[r²SCAN+rVV10] In-substituted Al₀.₇₅Sc₀.₂₅N in the layered hexagonal phase, kept flat, with In at 8.33% cation-site occupancy, 0 GPa, Al₃₂Sc₁₂In₄N₄₈ quasirandom supercell, single configuration: mean Bader charge on Al atoms = 2.51 e, mean Bader charge on In atoms = 1.62 e, mean Bader charge on Sc atoms = 1.89 e, mean Bader charge on N atoms = -2.28 e
[ωB97M-V//ωB97X-D3(BJ)] the gas-phase dissociative ionization e⁻ + ReO → Re⁺ + O + 2 e⁻ (remark: not checked against measurements; a ground state's spin is unsure; lacks the spin-orbit correction): thermochemical threshold at 0 K = 12.71 eV
[HSE06] rutile germanium dioxide, V_Ge, charge 0, spin 1, about Cs symmetry, nucleus: O with 1 O at 1.23 Å, part of the defect and with the most spin (remark: a lower, rearranged state exists; the state is in doubt; the ground state is unsure): smallest-magnitude principal value of the ¹⁷O hyperfine tensor = 59.9 MHz, ¹⁷O HFC principal value Aii (second largest in magnitude) = -114 MHz, ¹⁷O principal hyperfine coupling constant (largest in magnitude) = -115 MHz, core-polarization contribution to the ¹⁷O isotropic hyperfine coupling constant = 96.2 MHz
[rev-vdW-DF2] Mo(CH2CHCH2)Cp(CO)2 adsorbed on Mo(110) precovered with 2.9 CH2CHCH2 per nm², slab area 1.75 × 10⁻¹⁴ cm² per cell (remark: this method missed its lab check on clean surfaces; the layer rearranges into a higher form than its reference, and a lower one may exist; an adsorbed state may be short-lived; the search may have missed a lower arrangement of the layer): binding energy to the surface (negative if bound) = -2.40 eV
[HSE06-D3(BJ)//r²SCAN+rVV10] clean Si(001)-(2×1) with rebonded SB steps, reaction GeH2(g) → GeH2* (addition to dangling bonds; the Ge atom bridges the two sites) at the two atoms of the upper terrace's last dimer (bare Si and bare Si), slab model with a 4.73 nm² lateral cell (remark: not checked against measurements; the steps were kept buckled, though a level form with spins is lower in some methods): E_rxn at the most stable site found (product vs. separated reactants) = -3.08 eV
[a collision-limit estimate on ωB97M-V//PBE0-D3(BJ)] the gas-phase reaction GaMe2(OSiH3) → GaMe2 + OSiH3 (remark: not checked against measurements): upper bound on log10(k∞/s⁻¹) at 200 °C = -34.0, upper bound on log10(k∞/s⁻¹) at 300 °C = -24.8, upper bound on log10(k∞/s⁻¹) at 400 °C = -18.4
[PBE0-D3(BJ)//ωB97X-D3(BJ)] gas-phase dissociative electron attachment e⁻ + Ni(MeCp)(OH) → Ni(OH) + MeCp⁻ (remark: not checked against measurements): thermochemical threshold at 0 K = 1.87 eV
[r2SCAN] rock salt zirconium nitride (Fm3̄m, #225) (remark: not checked against measurements): Zr-s fraction of the projected DOS at the Fermi energy = 1 %, Zr d-state weight in the summed PDOS at EF = 81 %, N-s fraction of the projected DOS at the Fermi energy = 1 %, N p contribution to the projected density of states at the Fermi level = 18 %
[r²SCAN-D4//ωB97X-D3(BJ)] gas-phase dissociative ionization e⁻ + GaMe(NH3) → Ga(NH3)⁺ + CH3 + 2 e⁻ (remark: not checked against measurements): thermochemical threshold at 0 K = 7.54 eV
[r²SCAN ΔSCF on r²SCAN+rVV10 geometries] bare AlN(10-10), Si atom (in F3Si; bonded to 3 F, and to N of the surface) of reacted SiF4 (split into F3Si (on Al and N) and F (on Al)), coverage 1.08 per nm² (remark: not checked against measurements; other products may be lower): ΔEB(Si 2p3/2) relative to Si bound to 4 F in SiF₄(g) = -2.80 eV, initial-state contribution to the silicon 2p3/2 chemical shift from silicon with 4 bonded fluorine neighbours in SiF₄ vapour = -0.65 eV, electronic relaxation part of the silicon 2p3/2 XPS shift, referenced to Si attached to 4 F in SiF₄ vapour = -2.15 eV
[ωB97X-D3(BJ)] gaseous GeH2(NMe2)2⁺, doublet, cation of: bis(dimethylamino)germane: Ge Hirshfeld charge = 0.50 e, partial charge (Hirshfeld) per terminal H on the central Ge = -0.01 e, min. Hirshfeld charge, single NMe2 ligand = 0.04 e, maximum Hirshfeld group charge q(NMe2) of an individual dimethylamido ligand = 0.49 e, Hirshfeld spin on Ge = 0.03, Hirshfeld ρs per terminal H at the central Ge = 0.01
[ωB97M-V/SMD//B3LYP-D4] Mo–O bond cleavage in MoO₂(OH)-OMoO₂OH (MoO₃ cluster model) by two HF molecules in aqueous solution, 1 M pre-complexed etchant, +3 explicit H2O, new metal-ligand bond forms first (remark: this method missed its lab check; the change with temperature is unreliable; the metal has fewer neighbors than in many solids, so may react far more easily than its film; the metal may hold too few waters; ωB97M-V's barriers on metals are below measured ones; forms with a further bridge, which can be much lower, were left out): Gibbs free energy barrier at 80 °C (largest rise from the reactants or any preceding minimum) = 51.7 kJ/mol, base-10 logarithm of the per-bond Eyring rate in s⁻¹ at 80 °C and a pre-associated etchant concentration of 1 mol L⁻¹ = 5.2
[r2SCAN] 4H-silicon carbide, V_C–As_Si center, lowest-energy configuration for each charge state (remark: not checked against measurements): lowest eigenvalue of the elastic dipole tensor in charge state -1, with the Fermi level at the VBM (positive for lattice expansion) = -15.7 eV, intermediate principal value of the elastic dipole tensor (positive = expansive) for charge state -1, Fermi level at the VBM = 8.2 eV, largest elastic dipole eigenvalue at charge -1, Fermi energy at the valence-band maximum (positive if the lattice expands) = 13.6 eV
[ωB97M-V//ωB97X-D3(BJ)] gas-phase dissociation tBuCl⁺ → CH3CCl(CH2)CH3⁺ (rearranged) + H, parent molecule: tert-butyl chloride (remark: not checked against measurements; the ion is at best metastable): dissociation energy at 0 K = 0.90 eV
[HSE06 + Boltzmann transport with a constant relaxation time] L12 ScPd3 (Pm-3m), r2SCAN structure (remark: the same calculation in r2SCAN missed its lab check on Hall coefficients for a constant mean free path): ordinary RH (295 K, B → 0) = 0.842 ×10⁻¹⁰ m³/C
[HSE06] Hf₀.₅Zr₀.₅O₂ in the monoclinic P21/c structure, Ge content 3.12% of cation sites, uncompensated oxygen-vacancy content 3.12% of oxygen sites, 0 GPa, Zr₁₆Hf₁₅GeO₆₂ quasirandom supercell, single configuration (remark: not checked against measurements): computed E_gap (counting any defect levels) = 2.86 eV